Simulation summary

the first intermediate in the aqueous cleavage of the Si-Sb bond of Si(OH)3-SbH2 (a cluster model of antimony-doped silicon) by OH⁻, 3 further explicit waters, etchant at 1 mol/L, associative path; at this point: adduct | ωB97M-V/SMD//B3LYP-D4 | Wiberg bond index of the Si–Sb bond to the leaving group 0.63 | IAO partial charge of the central Si 1.66 e | IAO-derived partial atomic charge on the Sb being displaced -0.18 e
the first intermediate in the aqueous oxidation of the Si-Sb bond of SiH2(OH)-SbH2 (a cluster model of antimony-doped silicon) by H2O2 with NH3, 3 further explicit waters, etchant at 1 mol/L, its parts already together, multistep oxidation; at this point: adduct | ωB97M-V/SMD//B3LYP-D4 | Wiberg bond index of the Si–Sb bond to the leaving group 0.66 | IAO partial charge of the central Si 1.07 e | IAO-derived partial atomic charge on the Sb being displaced -0.19 e